Simulation summary

At the optB86b-vdW level, Nb at the Te position (NbTe) (site 1 of 2) in AgYTe₂O₈ (space group I4̄) (1 in 8) (remark: doubtful: the moment doesn't fit the electron count, so bands are partly filled on this k-mesh) shows a net spin moment of the cell of 0.556 μB and a largest spin moment on one atom of 0.162 μB. According to DFT-PBEsol, BaVN3 (space group Cmcm) has an energy of formation of -0.98 eV/atom. According to DFT-HSE06, a neutral Ti monovacancy (VTi) (14-fold site) in pentatitanium trisilicide (space group I4/mcm) (32-atom cell, Si-rich) (remark: doubtful: it includes the strain energy of another functional's geometry) has a defect formation energy of 1.73 eV. According to TM, S at the As position (SAs) (site 4 of 5) in AlGa₇P₃As₅ (space group Cm) (1 in 10) (remark: doubtful: it includes the strain energy of another functional's geometry) has a substitution energy of 0.36 eV.